First-principles data

When the band of the rock of CH3 bonded to Si (the 3rd highest in wavenumber of 3 such; one mode per cell) at the reacting site after the step Si-H* + SiMe3(NMe2) → Si-SiMe3* + HNMe2 on Si(100)-(2×1), with one H on each dimer atom (1.2 nm² cell) is calculated with rev-vdW-DF2 (remark: the product may have lower forms), the harmonic wavenumber is 663 cm-1.

We ran rev-vdW-DF2 on the band of the skeletal bend at Si bonded to C, two Cl and two O (one mode per cell) at the reacting site after the step O-H* + Si(nPr)Cl3 → O-Si(nPr)Cl2* + HCl on hydroxyl-terminated monoclinic HfO2(-111) with 2.3 terminal and 2.3 bridged OH per nm² (1.3 nm² per periodic cell) (remark: such values missed their lab check in r2SCAN+rVV10; the product may have lower forms) and found that its harmonic wavenumber is 402 cm-1.

When the band of the O-H stretch of hydrogen-bonded OH bonded to Si (the lower in wavenumber of 2 such; one mode per cell) at the reacting site before the step Ta-O-H* + HfCl4 → Ta-O-HfCl3* + HCl (earlier: TaCl5 binds at O-H and loses Cl as HCl, then H2O replaces the grafted group's Cl with OH, releasing HCl (four times)) on α-cristobalite SiO2(101) surface with 4.9 single silanol groups per nm² (1.6 nm² per periodic cell) is calculated with PBEsol (remark: such values missed their lab check in r2SCAN+rVV10), the harmonic wavenumber is 2750 cm-1.

When the band of the W-C stretch of C bonded to O and W (mixed with the skeletal bend at C bonded to O and W; 2 modes per cell) at the reacting site after the step W(CO)6 → W(CO)5* + CO* on clean Mo(110) (1.1 nm² per periodic cell) is calculated with rev-vdW-DF2 (remark: such values missed their lab check in r2SCAN+rVV10; the product may have lower forms), the harmonic wavenumber (intensity-weighted mean) is 413 cm-1.

We ran PBEsol on the band of the O-H stretch of OH bonded to Ga (one mode per cell) at the reacting site before the step O-H* + SiMe3(NMe2) → O-SiMe3* + HNMe2 on amorphous InGaZnO4 with 6.9 OH per nm² (1.2 nm² cell) (remark: such values missed their lab check in r2SCAN+rVV10; one small patch, and a learned potential made the glass) and found that its harmonic wavenumber is 3717 cm-1.

We ran r2SCAN on Mn at the Ga position neighboring B at the Ga position in wurtzite gallium mononitride (No. 186) (charge +1, C1 symmetry, local vibrational mode: the highest of 10) (remark: may lie within the host's longitudinal optical band) and found that its harmonic wavenumber is 764 cm-1 and its harmonic wavenumber (¹⁰B in place of ¹¹B at the defect's B) is 781 cm-1.

When the band of the symmetric Si-C stretch of CH3 bonded to Si (one mode per cell) at the reacting site before the step Cl* + SiMe3* → SiMe3Cl (earlier: SiMe3Cl dissociates at its bond to Cl) on clean Ir(111) (1.0 nm² per periodic cell) is calculated with PBEsol (remark: such values missed their lab check in r2SCAN+rVV10), the harmonic wavenumber is 608 cm-1.

When the band of the O-H stretch of hydrogen-bonded OH bonded to two Al and Hf (2 modes per cell) at the reacting site after the step O-H* + HfBr4 → O-HfBr3* + HBr on hydroxylated α-Al2O3(0001), with 15.3 bridging OH per nm² (1.4 nm² cell) is calculated with PBEsol (remark: such values missed their lab check in r2SCAN+rVV10; the product may have lower forms), the harmonic wavenumber (intensity-weighted mean) is 3157 cm-1.